DFT results

ligand redistribution Zn(C2H5)2(g) + AlH3(g) → ZnH(C2H5)(g) + AlH2(C2H5)(g) by collision-limit rate theory on ωB97M-V//ωB97X-D3(BJ) (remark: not checked against measurements; no saddle was found, and the real rate may be far lower) -> upper bound on log10(k_∞/cm³ molecule⁻¹ s⁻¹) at 100 °C -9.3, upper bound on log10(k_∞/cm³ molecule⁻¹ s⁻¹) at 200 °C -9.3, upper bound on log10(k_∞/cm³ molecule⁻¹ s⁻¹) at 300 °C -9.3, upper bound on log10(k_∞/cm³ molecule⁻¹ s⁻¹) at 400 °C -9.2
the gas-phase oxidative addition RhH(CO)3 + SiH4 → RhH2(SiH3)(CO)3 by collision-limit rate theory on PW6B95-D3(BJ)//ωB97X-D3(BJ) (remark: the same calculation in ωB97M-V missed its lab check on rates; no saddle was found, and the real rate may be far lower; may be far slower at low pressure) -> upper bound on log10(k_∞/cm³ molecule⁻¹ s⁻¹) at 100 °C -9.4, upper bound on log10(k_∞/cm³ molecule⁻¹ s⁻¹) at 200 °C -9.6, upper bound on log10(k_∞/cm³ molecule⁻¹ s⁻¹) at 300 °C -10.0, upper bound on log10(k_∞/cm³ molecule⁻¹ s⁻¹) at 400 °C -10.4
insertion TaF5(g) + SiH2(g) → Ta(SiH2F)F4(g) by collision theory for hard spheres 5 Å across (remark: not checked against measurements; no saddle was found, and the real rate may be far lower; may be far slower at low pressure) -> upper bound on log10(k_∞/cm³ molecule⁻¹ s⁻¹) at 100 °C -9.4, upper bound on log10(k_∞/cm³ molecule⁻¹ s⁻¹) at 200 °C -9.3, upper bound on log10(k_∞/cm³ molecule⁻¹ s⁻¹) at 300 °C -9.3, upper bound on log10(k_∞/cm³ molecule⁻¹ s⁻¹) at 400 °C -9.2
the gas-phase ligand exchange In(CH3)3 + Al(C2H5)3 → In(C2H5)(CH3)2 + Al(C2H5)2(CH3) by collision-limit rate theory on CCSD(T)//ωB97X-D3(BJ) (remark: not checked against measurements; no saddle was found, and the real rate may be far lower) -> upper bound on log10(k_∞/cm³ molecule⁻¹ s⁻¹) at 100 °C -9.6, upper bound on log10(k_∞/cm³ molecule⁻¹ s⁻¹) at 200 °C -9.5, upper bound on log10(k_∞/cm³ molecule⁻¹ s⁻¹) at 300 °C -9.5, upper bound on log10(k_∞/cm³ molecule⁻¹ s⁻¹) at 400 °C -9.5
ligand redistribution NbF5(g) + Al(CH3)2Cl(g) → NbClF4(g) + Al(CH3)2F(g) by collision-limit rate theory on ωB97M-V//ωB97X-D3(BJ) (remark: not checked against measurements; no saddle was found, and the real rate may be far lower; the pair may be trapped as a complex) -> upper bound on log10(k_∞/cm³ molecule⁻¹ s⁻¹) at 100 °C -10.2, upper bound on log10(k_∞/cm³ molecule⁻¹ s⁻¹) at 200 °C -10.0, upper bound on log10(k_∞/cm³ molecule⁻¹ s⁻¹) at 300 °C -9.9, upper bound on log10(k_∞/cm³ molecule⁻¹ s⁻¹) at 400 °C -9.8
the gas-phase ligand exchange CoCl2 + BH3 → CoHCl + BH2Cl by collision-limit rate theory on PBE0-D3(BJ)//ωB97X-D3(BJ) (remark: not checked against measurements; no saddle was found, and the real rate may be far lower) -> upper bound on log10(k_∞/cm³ molecule⁻¹ s⁻¹) at 100 °C -15.5, upper bound on log10(k_∞/cm³ molecule⁻¹ s⁻¹) at 200 °C -13.8, upper bound on log10(k_∞/cm³ molecule⁻¹ s⁻¹) at 300 °C -12.8, upper bound on log10(k_∞/cm³ molecule⁻¹ s⁻¹) at 400 °C -12.0
insertion MoCl4(g) + SiCl2(g) → Mo(SiCl3)Cl3(g) by collision theory for hard spheres 5 Å across (remark: not checked against measurements; no saddle was found, and the real rate may be far lower; may be far slower at low pressure) -> upper bound on log10(k_∞/cm³ molecule⁻¹ s⁻¹) at 100 °C -9.6, upper bound on log10(k_∞/cm³ molecule⁻¹ s⁻¹) at 200 °C -9.5, upper bound on log10(k_∞/cm³ molecule⁻¹ s⁻¹) at 300 °C -9.5, upper bound on log10(k_∞/cm³ molecule⁻¹ s⁻¹) at 400 °C -9.5
ligand redistribution ZrCl4(g) + Al(C2H5)3(g) → Zr(C2H5)Cl3(g) + Al(C2H5)2Cl(g) by collision-limit rate theory on PW6B95-D3(BJ)//ωB97X-D3(BJ) (remark: not checked against measurements; no saddle was found, and the real rate may be far lower) -> upper bound on log10(k_∞/cm³ molecule⁻¹ s⁻¹) at 100 °C -9.7, upper bound on log10(k_∞/cm³ molecule⁻¹ s⁻¹) at 200 °C -9.6, upper bound on log10(k_∞/cm³ molecule⁻¹ s⁻¹) at 300 °C -9.5, upper bound on log10(k_∞/cm³ molecule⁻¹ s⁻¹) at 400 °C -9.5